At the r2SCAN+rVV10 level, Pt₃Zn₃In₂ in #25 shows a density of states within about 0.2 eV of the Fermi energy of 0.289 states/eV per atom. At the DFT (PBEsol) level, tetragonal molybdenum digermanide (+0.5% biaxial strain in the (001) plane) shows a density of states within about 0.2 eV of the Fermi energy of 0.226 states/eV per atom, a ⟨vF⟩ of 3.954 10⁵ m/s, a strain energy per atom of 0.848 meV atom⁻¹ and a direction-averaged in-plane stress σip (positive for tension) of 1.999 GPa. At the DFT (PBE) level, Heusler NbRu₂Al shows a density of states within about 0.2 eV of the Fermi energy of 0.071 states/eV per atom. At the DFT (PBEsol) level, Co3Cu3Sn2 in Pmm2 (-1.2% uniaxial strain along [100]) shows a density of states within about 0.2 eV of the Fermi energy of 0.875 states/eV per atom, a spin polarization ratio near the Fermi energy of -40.77 %, a highest spin magnetic moment among all atomic sites of 0.974 μB, a strain energy per atom of 1.053 meV atom⁻¹ and a σ (uniaxial, tension positive) of -2.266 GPa. According to DFT (PBEsol), ThPt₂Ge₂ in #129 (+2% biaxial strain in the (001) plane, other dimensions held) has a density of states within about 0.2 eV of the Fermi energy of 0.424 states/eV per atom, a strain energy per atom of 14.93 meV atom⁻¹ and a direction-averaged in-plane stress σip (positive for tension) of 6.134 GPa. At the DFT (PBEsol) level, PbHgSeTe in #123 (at 6 GPa) shows a density of states within about 0.2 eV of the Fermi energy of 0.243 states/eV per atom and a ⟨vF⟩ of 7.747 10⁵ m/s. At the DFT (r2SCAN) level, LaPd₂Sb₂ in #129 shows a density of states within about 0.2 eV of the Fermi energy of 0.347 states/eV per atom. At the WC level, La₂SbBi in #166 shows a density of states within about 0.2 eV of the Fermi energy of 0.158 states/eV per atom and a ⟨vF⟩ of 5.014 10⁵ m/s. According to rev-vdW-DF2, WReS₄ in #187 has a density of states within about 0.2 eV of the Fermi energy of 0.610 states/eV per atom. According to rSCAN, PtIrSi in #216 has a density of states within about 0.2 eV of the Fermi energy of 0.277 states/eV per atom and a ⟨vF⟩ of 11.06 10⁵ m/s. At the rVV10 level, an ultrathin sheet of SnAs₂Se₂Te₂ (on the lattice of SnSb2Se2Te2) (remark: doubtful) shows a density of states within about 0.2 eV of the Fermi energy of 0.105 states/eV per atom. According to DFT (PBEsol), NaMoO₂ in #166 (-0.75% biaxial strain in the (11-20) plane) has a density of states within about 0.2 eV of the Fermi energy of 0.260 states/eV per atom, a ⟨vF⟩ of 6.392 10⁵ m/s, a strain energy per atom of 1.351 meV atom⁻¹ and a direction-averaged in-plane stress σip (positive for tension) of -2.605 GPa.